Computed values

bixbyite-type Y₂O₃(111) prehydroxylated with 3.1 OH/nm² in bridge sites, after uptake of 3.1 HCl/nm², 1.94 nm² cell | r2SCAN+rVV10 (remark: a rebuilt layer, which a real surface needn't reach; from a provisional projection) | mean ICOHP of the intact back bonds to O before the modification (surface Y bonded to 1 Cl of the added atoms) -3.58 eV | mean ICOHP of the intact back bonds to O after the modification (surface Y bonded to 1 Cl of the added atoms) -3.23 eV
initially bare rutile SnO2(110), after replacing 3.1 O per nm² by 2 F each, 1.29 nm² cell | r2SCAN+rVV10 (remark: from a provisional projection; sensitive to the slab's thickness) | mean ICOHP of the intact back bonds to O before the modification (surface Sn bonded to 1 F of the added atoms) -4.66 eV | mean ICOHP of the intact back bonds to O after the modification (surface Sn bonded to 1 F of the added atoms) -4.62 eV